When ZrSc2Al9 (P-3m1) is calculated with revTPSS, the DOS within ~0.4 eV of E_F is 0.340 states/eV per atom.